First-principles data

Formula & Symmetry & Case & Method & Remark & Result \\
\hline
orthorhombic CGeSi6 & Amm2, #38 & - & hybrid DFT (HSE06) & - & density of states within about 0.4 eV of the Fermi level 0.051 states/eV per atom \\
orthorhombic Se3TaTeW & Imm2, #44 & - & HSE03 & - & density of states within about 0.4 eV of the Fermi level 0.378 states/eV per atom \\
Ta3NbMoS10 & R3m & neutral S vacancy (site 6 of 10), 45-atom cell & rVV10 & - & density of states within about 0.4 eV of the Fermi level 0.516 states/eV per atom \\
tetragonal gold (Au) & I4/mmm, #139 & - & DFT (PBEsol) & - & density of states within about 0.4 eV of the Fermi level 0.279 states/eV per atom \\
ZrPd4Al3 & R-3m & Hf substituting for Zr, 1 in 4 & r2SCAN+SOC & - & density of states within about 0.4 eV of the Fermi level 0.476 states/eV per atom \\
CoNi7 & P-6m2 & neutral B interstitial, 24-atom cell & optPBE-vdW & - & density of states within about 0.4 eV of the Fermi level 1.473 states/eV per atom; spin polarisation near the Fermi level -63.14 %; net spin moment of the cell 15.54 μB; largest spin moment on one atom 1.715 μB \\
trigonal C3Hf2Nb & P-3m1, #164 & Ta_Hf, 1/8 substitution & hybrid DFT (HSE06) & - & density of states within about 0.4 eV of the Fermi level 0.195 states/eV per atom \\
hexagonal Ag5Al7Cu2 & P-6m2, #187 & Hg_Al (site 4 of 4), 14.3% Hg-doped & hybrid DFT (HSE06) & doubtful: differences from other cells or methods may come from unequal k-meshes, smearings or other settings & density of states within about 0.4 eV of the Fermi level 0.232 states/eV per atom \\
orthorhombic Al9Nb2Ti & Fmmm, #69 & Ge_Al (site 4 of 4), 1/27 substitution & hybrid DFT (HSE06) & - & density of states within about 0.4 eV of the Fermi level 0.205 states/eV per atom \\
orthorhombic GeIrY & Pnma, #62 & neutral v_Ge, supercell of 24 atoms & DFT (r2SCAN) & - & density of states within about 0.4 eV of the Fermi level 0.466 states/eV per atom \\
full-Heusler AlCo2Fe & - & Pd_Co, 1/16 substitution & DFT (r2SCAN) & - & density of states within about 0.4 eV of the Fermi level 0.238 states/eV per atom; spin polarisation near the Fermi level 42.34 %; net spin moment of the cell 41 μB; largest spin moment on one atom 2.957 μB \\
rhombohedral Al4CoIr2Rh & R-3m, #166 & - & DFT (PBEsol) & - & density of states within about 0.4 eV of the Fermi level 0.373 states/eV per atom \\